DFT results

Crystal  Case  Method  Remark  ZPE correction to the TS energy (relative to the gas-phase molecule and the empty glass) [eV]  Zero-point energy correction to the reaction energy (relative to the free gas and the empty glass) [eV]
amorphous Si₂₈B₆P₄O₇₅ (BPSG, 3 B : 2 P : 14 Si)  reaction B-O + HBr → B-Br + H-O of one molecule with one B-O bond, at one 1.37 Å bond picked for a low transition state, with the attacked B bonded to 3 O, and the leaving O to 1 B and 1 Si at an angle of 118° to the bond  r²SCAN+rVV10  the glass is a bond-switching model; the attacked bond doesn't fully break  0.06  0.13